r2SCAN on r2SCAN+rVV10 geometries run on bare TiN(100), Cl atom (bonded to Hf, and to Ti of the surface; one of 4 alike) of intact adsorbed HfCl4, coverage 0.86 per nm² finished: Bader charge of Cl (ground state) = -0.69 e, Bader charge of Cl (with the core hole, counting its charge) = -0.05 e, adsorbate's gain of Bader electrons with the core hole (which overstates the charge transfer) = 0.60
r2SCAN on r2SCAN+rVV10 geometries run on Ru(0001) slab with an ordered (2×2) overlayer of O adatoms in threefold hcp positions (¼ monolayer), Cl atom (in Cl3OW; bonded to W, and to Ru of the surface; one of 2 alike) of reacted WOCl4 (split into Cl3OW (on O and Ru) and Cl (on Ru)), coverage 0.99 per nm² (remark: other products may be lower) finished: Bader charge of Cl (ground state) = -0.50 e, Bader charge of Cl (with the core hole, counting its charge) = 0.01 e, adsorbate's gain of Bader electrons with the core hole (which overstates the charge transfer) = 0.67, range of the initial-state Cl 2p3/2 shifts over the like atoms (highest less lowest) = 0.06 eV
r2SCAN on r2SCAN+rVV10 geometries run on clean Mo(110) surface, Cl atom (bonded to 3 Mo of the surface; one of 2 alike) of reacted TaCl5 (split into Cl3Ta (on Mo) and 2 × Cl (on Mo)), coverage 0.89 per nm² (remark: other products may be lower) finished: Bader charge of Cl (ground state) = -0.64 e, Bader charge of Cl (with the core hole, counting its charge) = -0.12 e, adsorbate's gain of Bader electrons with the core hole (which overstates the charge transfer) = 0.56
r2SCAN on r2SCAN+rVV10 geometries run on Ge(100)-(2×1):H,OH with one of each on every dimer and all OH along the same edge of the row, Cl atom (in Cl3Hf; bonded to Hf; one of 3 alike) of the adsorbed product of the step O-H* + HfCl4 → O-HfCl3* + HCl, coverage 0.78 per nm² (remark: the product may have lower forms) finished: Bader charge of Cl (ground state) = -0.68 e, Bader charge of Cl (with the core hole, counting its charge) = 0.02 e, adsorbate's gain of Bader electrons with the core hole (which overstates the charge transfer) = 0.17, range of the initial-state Cl 2p3/2 shifts over the like atoms (highest less lowest) = 0.14 eV
r2SCAN on r2SCAN+rVV10 geometries run on amorphous Al2O3 with 7.2 F atoms/nm², Cl atom (bonded to B) of intact adsorbed BCl3, coverage 0.90 per nm² (remark: one small patch, and a learned potential made the glass; the surface is metastable, as it has a lower form; partly dissociated, with a bond stretched by over 18%; at best metastable, as a reacted form is lower; a bond of the surface opens) finished: Bader charge of Cl (ground state) = -0.70 e, Bader charge of Cl (with the core hole, counting its charge) = 0.06 e, adsorbate's gain of Bader electrons with the core hole (which overstates the charge transfer) = 0.11
r2SCAN on r2SCAN+rVV10 geometries run on amorphous SiO2 with 4.1 OH per nm², Cl atom (bonded to Ta; Cl-Ta 2.26 Å) of intact adsorbed TaCl5, coverage 0.69 per nm² (remark: one small patch, and a learned potential made the glass; the surface is metastable, as it has a lower form) finished: Bader charge of Cl (ground state) = -0.47 e, Bader charge of Cl (with the core hole, counting its charge) = 0.13 e, adsorbate's gain of Bader electrons with the core hole (which overstates the charge transfer) = 0.10
r2SCAN on r2SCAN+rVV10 geometries run on bare m-HfO2(-111) surface, Cl atom (bonded to Hf of the surface) of the adsorbed product of the step HfCl3* → HfCl2* + Cl* (earlier: HfCl4 dissociates at its bond to Cl), coverage 0.76 per nm² (remark: the product may have lower forms) finished: Bader charge of Cl (ground state) = -0.64 e, Bader charge of Cl (with the core hole, counting its charge) = 0.08 e, adsorbate's gain of Bader electrons with the core hole (which overstates the charge transfer) = 0.22
r2SCAN on r2SCAN+rVV10 geometries run on bare Si(100), with buckled dimers (p(2×2)), Cl atom (in Cl4Ta; bonded to Ta; one of 3 alike) of reacted TaCl5 (split into Cl4Ta (on Si) and Cl (on Si)), coverage 0.85 per nm² (remark: other products may be lower) finished: Bader charge of Cl (ground state) = -0.56 e, range of the initial-state Cl 2p3/2 shifts over the like atoms (highest less lowest) = 0.19 eV
r2SCAN on r2SCAN+rVV10 geometries run on amorphous InGaZnO4 with 6.9 OH per nm², Cl atom (bonded to B, and to Zn of the surface) of intact adsorbed BCl3, coverage 0.86 per nm² (remark: one small patch, and a learned potential made the glass; the surface is metastable, as it has a lower form; a bond of the surface opens) finished: Bader charge of Cl (ground state) = -0.66 e, Bader charge of Cl (with the core hole, counting its charge) = 0.01 e, adsorbate's gain of Bader electrons with the core hole (which overstates the charge transfer) = 0.23
r2SCAN on r2SCAN+rVV10 geometries run on clean Rh(111) surface, Cl atom (bonded to 3 Rh of the surface) of reacted ClF3 (split into Cl (on Rh) and 3 × F (on Rh)), coverage 1.01 per nm² (remark: other products may be lower) finished: Bader charge of Cl (ground state) = -0.37 e, Bader charge of Cl (with the core hole, counting its charge) = 0.01 e, adsorbate's gain of Bader electrons with the core hole (which overstates the charge transfer) = 0.65
r2SCAN on r2SCAN+rVV10 geometries run on bare RuAl(110), Cl atom (bonded to Ti, and to Ru of the surface; one of 4 alike) of intact adsorbed TiCl4, coverage 1.00 per nm² (remark: partly dissociated, with a bond stretched by over 18%; at best metastable, as a reacted form is lower) finished: Bader charge of Cl (ground state) = -0.60 e, Bader charge of Cl (with the core hole, counting its charge) = -0.03 e, adsorbate's gain of Bader electrons with the core hole (which overstates the charge transfer) = 0.59, range of the initial-state Cl 2p3/2 shifts over the like atoms (highest less lowest) = 0.30 eV
r2SCAN on r2SCAN+rVV10 geometries run on clean Cu(111) surface, Cl atom (in ClSi; bonded to Si) of reacted SiCl2 (split into ClSi (on Cu) and Cl (on Cu)), coverage 1.14 per nm² (remark: other products may be lower) finished: Bader charge of Cl (ground state) = -0.73 e, Bader charge of Cl (with the core hole, counting its charge) = -0.10 e, adsorbate's gain of Bader electrons with the core hole (which overstates the charge transfer) = 0.92
r2SCAN on r2SCAN+rVV10 geometries run on (0001)-oriented β-Si3N4 with surface concentrations of 6.0 × 10¹⁴ NH2/cm² and 6.0 × 10¹⁴ NH/cm², Cl atom (bonded to Si; Cl-Si 2.04 Å; one of 4 alike) of intact adsorbed Si2Cl6, coverage 0.67 per nm² finished: Bader charge of Cl (ground state) = -0.73 e, Bader charge of Cl (with the core hole, counting its charge) = 0.03 e, adsorbate's gain of Bader electrons with the core hole (which overstates the charge transfer) = 0.10, range of the initial-state Cl 2p3/2 shifts over the like atoms (highest less lowest) = 0.39 eV
r²SCAN run on NiAl [Pm-3m], chlorine interstitial defect, most stable site, Cl next to 2 Ni and 2 Al finished: Bader charge of Cl = -1.12 e, Bader volume of Cl = 15.2 Å³
r2SCAN on r2SCAN+rVV10 geometries run on clean Ir(111) surface, Cl atom (bonded to 3 Ir of the surface; one of 2 alike) of reacted SOCl2 (split into OS (on Ir) and 2 × Cl (on Ir)), coverage 0.98 per nm² (remark: other products may be lower) finished: Bader charge of Cl (ground state) = -0.36 e, Bader charge of Cl (with the core hole, counting its charge) = 0.01 e, adsorbate's gain of Bader electrons with the core hole (which overstates the charge transfer) = 0.68
r2SCAN on r2SCAN+rVV10 geometries run on bare Pnma-NiSi(010) (shortest cell edge along b), Cl atom (in Cl2P; bonded to P) of reacted PCl3 (split into Cl2P (on Ni and Si) and Cl (on Si)), coverage 0.89 per nm² (remark: the thin slab distorts; the surface is metastable, as it has a lower form; other products may be lower) finished: Bader charge of Cl (ground state) = -0.51 e, Bader charge of Cl (with the core hole, counting its charge) = 0.04 e, adsorbate's gain of Bader electrons with the core hole (which overstates the charge transfer) = 0.75